orthorhombic CuS (Cmcm), (100) facet, outermost layer CuS, subsurface CuS / DFT-r2SCAN / work function 5.48 eV
LaPdSn (Pnma), (001) surface, ending in PdSn over La / DFT-r2SCAN / work function 4.12 eV
Y2PdAl8 (P4/mmm), (100) surface, ending in Y2PdAl3 over 5 Al / DFT-r2SCAN / work function 3.62 eV
MgMnV(PO4)2F2 (P-1), (010) surface, ending in O over F / DFT-r2SCAN / work function 5.18 eV
LaRu3B2 (P6/mmm), (11-21) surface, ending in Ru over LaRu2B2 / DFT-r2SCAN / work function 3.64 eV
U4Tc7Ge6 (Im-3m), (100) facet, outermost layer U4Tc2, subsurface Ge / DFT-r2SCAN / work function 3.45 eV
La4SiAs2 (I-42d), (211) facet, outermost layer half a plane of La, subsurface 2 La and 2 As / r2SCAN+rVV10 / work function 2.32 eV
NdPt2B (P6222), (10-11) facet, outermost layer NdPt, subsurface Pt / DFT-r2SCAN / work function 3.29 eV
HfTa5C4 (C2/m), (100) facet, outermost layer Ta2C, subsurface HfTaC2 / DFT-r2SCAN / work function 4.36 eV
Cu3Nb(PO4)4 (Pm), (010) surface, ending in 2 O over Cu2P2O4 / DFT-r2SCAN / work function 7.95 eV
Sc2ZrZnN (P4/mmm), (001) facet, outermost layer ZrZn, subsurface Sc2N / DFT-r2SCAN / work function 3.37 eV
Mg2Ni3Ga (R-3m), (10-11) facet, outermost layer Ni2Ga, subsurface Mg / DFT-r2SCAN / work function 4.75 eV
WMoFeB2 (Imm2), (001) facet, outermost layer Mo, subsurface W / DFT-r2SCAN / work function 4.67 eV
Sm2Mn12P7 (P-6), (21-30) surface, ending in Mn over MnP, Mn, P, Mn, MnP, Mn, Mn and SmMnP / DFT-r2SCAN / work function 3.67 eV
PaC2 (I4/mmm), (110) facet, outermost layer PaC2, subsurface PaC2 / DFT-r2SCAN / work function 2.27 eV
Al8Si (I4/mmm), (110) facet, outermost layer Al2Si, subsurface 3 Al / DFT-r2SCAN / work function 4.38 eV
Ba8PdO2 (C2/m), (010) facet, outermost layer 2 Ba, subsurface Ba4PdO2 / r2SCAN+rVV10 / work function 2.28 eV
CrB-type YGe (Cmcm), (110) surface, ending in Y over Ge / DFT-r2SCAN / work function 2.38 eV
Ag6CoF12 (R-3), (0001) surface, ending in 3 F over 3 F and 3 Ag / DFT-r2SCAN / work function 6.62 eV
BaNiZrS3 (Cmcm), (001) facet, outermost layer half a plane of BaNiS, subsurface S / DFT-r2SCAN / work function 3.21 eV
Ta6Mo5Mn (Immm), (101) facet, outermost layer MoMn, subsurface 2 Ta / DFT-r2SCAN / work function 4.05 eV
YMgIn (P-62m), (0001) surface, ending in Y3In over Mg3In2 / DFT-r2SCAN / work function 3.54 eV
fcc Ca (Fm-3m), (100) surface, ending in Ca over Ca / DFT-r2SCAN / work function 2.78 eV [measured: Ca (Fm-3m): work function 2.9 eV (photoelectric, photocathode table)]
SrZn5 (P6/mmm), (10-11) facet, outermost layer half a plane of Zn, subsurface Zn and Zn / DFT-r2SCAN / work function 4.12 eV
D03 Mn3Si, (111) facet, outermost layer Mn, subsurface Mn and Si / DFT-r2SCAN / work function 3.85 eV
Ta4AlGeC2 (P-6m2), (10-11) surface, ending in Ge over Ta and C / DFT-r2SCAN / work function 3.92 eV
DyNiP (P63/mmc), (0001) facet, outermost layer half a plane of Dy, subsurface P / DFT-r2SCAN / work function 2.50 eV
Nb4Fe2N (Fd-3m), (111) surface, ending in 3 Nb over NbN3 / DFT-r2SCAN / work function 3.69 eV
Zr4CN3 (Pm-3m), (210) facet, outermost layer ZrC (out of Zr2CN), subsurface Zr2N2 / DFT-r2SCAN / work function 2.92 eV
RhZn13 (C2/m), (001) facet, outermost layer Zn, subsurface 2 Zn / DFT-r2SCAN / work function 4.18 eV
CuAsO3 (R-3), (2-1-19) surface, ending in O over Cu2As2O4 / DFT-r2SCAN / work function 5.57 eV
Ba5Sr4In4 (I4/m), (110) facet, outermost layer Sr, subsurface In / DFT-r2SCAN / work function 2.67 eV